crystal; space group; system; theory; remark; result; measured
Sn3As4; P63/m; -; PBE; -; "calculated density 4.621 g/cm3; average nearest-neighbor distance ⟨d_NN⟩ 2.675 angstrom; lattice parameter a 11.21 angstrom; unit cell dimension c 4.330 angstrom; mean As-site bond distance (CN = 3) 2.689 angstrom"; -
Au5Ag3; I4/mmm; -; PBE; -; formation energy per atom -0.05 eV atom⁻¹; -
ordered HfSTe0.5Se0.5; P3m1; +2.4% biaxial strain in the (0001) plane; PBE+D3(BJ); -; out-of-plane strain ε_⊥ for the (0001) orientation -1.058 %; -
LaSbSc2O6; R32; -; PBEsol; -; formation energy per atom -2.95 eV atom⁻¹; -
A15 Mo3Pt; Pm-3n; -; LDA (VWN); -; computed bandgap 0.00 eV; band gap = 0 eV (A15, a metal, no gap)
Zr2AlLuO7; Imma; -; r2SCAN; -; computed bandgap 1.62 eV; -
Au6AsPO8; P23; -; LDA; doubtful; near-Fermi-level density of states (DOS, window half-width ≈ 0.4 eV) 0.335 states/eV per atom; -
HgBe3S3Se; P3m1; -; PET-OMat-S+D3(BJ) (machine-learned potential); -; elastic tensor component C44 37.42 GPa; -
ordered In0.5Ga0.5AlS3; P-3m1; -; PBE0@PBE; -; computed minimum direct band gap 2.646 eV; -
HfY2GeO7; Cm; -; PBEsol; -; "lattice parameter a 6.857 angstrom; cell parameter along the b axis 9.258 angstrom; unit cell dimension c 5.270 angstrom; calculated density 5.474 g/cm3; average nearest-neighbor distance ⟨d_NN⟩ 1.908 angstrom; conventional unit cell angle β 101.2 °"; -
ordered MoS0.25Se1.25Te0.5; P3m1; P3m1 order with 15% unlike pairs; PBE+D3(BJ); -; formation energy per atom -0.59 eV atom⁻¹; -
B4N3As; P-6m2; -; GFN1-xTB (tight binding); "doubtful: it relaxed to a cell whose proportions differ from the given one's by over 8%; without LO-TO splitting"; top zone-centre optical mode 1773 cm^-1; -